DFT results

compound; symmetry; case; theory; remark; result; measured
BaLaMg2; P4/mmm, no. 123; -; MACE-MPA-0 (machine-learned potential); -; volume 35.1 Å³/atom; -
AuTa; P4/nmm, no. 129; -; MACE-MPA-0 (machine-learned potential); -; volume 17.9 Å³/atom; -
scheelite-type O4SrW; -; uniaxial strain ε = +1.6% along [110]; r2SCAN+D3(BJ); -; "lowest optical phonon at the zone centre (negative if imaginary) 76.16 cm⁻¹; mean electronic relative permittivity 3.364; long-wavelength refractive index (mean over directions) 1.834"; unstrained O4SrW (scheelite, I41/a): refractive index 1.8765 (single crystal, at 808 nm, in the basal plane, minimum deviation prism)
Na2LiTaS4; P-42m; -; DSH+SOC; -; theoretical smallest direct gap 6.426 eV; -
Au2Pd3Y; Cmmm, no. 65; -; MS-PBEl; -; density of states within about 0.4 eV of the Fermi level 0.531 states/eV per atom; -
AsBa4BiO8; Cmmm, no. 65; -; r2SCANh; -; theoretical band gap 2.59 eV; -
Ca2ClInO3; P4/nmm, no. 129; -; r2SCAN+D3(BJ); -; mean electron effective mass 0.43 m_e; -
AgCuSiTe4Zn; I-4, no. 82; -; PET-OMat-S (machine-learned potential); -; "shear modulus (Hill average) 19.58 GPa; Young's modulus (Hill average) 51.45 GPa; elastic constant C11 62.80 GPa; elastic constant C12 37.82 GPa; elastic constant C13 37.33 GPa; elastic constant C33 63.75 GPa"; -
SrGa2Si2; P-3m1; -; r2SCAN+rVV10; -; density of states within about 0.2 eV of the Fermi level 0.149 states/eV per atom; -
GaSc4Zn3; R-3m, no. 166; -; PBEsol; -; bulk modulus 85 GPa; -
Pd5SiP; P4/mmm; -; PBEsol; without LO-TO splitting; highest zone-center phonon frequency 354 cm-1; -
Au2B; P63/mmc; -; r2SCAN; -; "resistivity from phonons at 300 K (in the basal plane) 18.45 μΩ cm; resistivity from phonons at 300 K (along c) 12.45 μΩ cm; electron-phonon coupling constant λ 0.610; electrons' mean free path at 300 K 6.637 nm"; -
Ag2GeHgTe4; I-42m, no. 121; -; PBEsol+D3(BJ); -; formation energy 0.02 eV/atom; -
MgAgAs-type LuNiSb; -; -; mBJ; -; theoretical smallest direct gap 1.090 eV; -
2H-Te2V; -; -; r2SCAN+D3(BJ)+SOC; -; theoretical band gap 0.00 eV; -
Ag3Au2In; P-6m2, no. 187; -; r2SCAN+SOC; -; density of states within about 0.2 eV of the Fermi level 0.232 states/eV per atom; -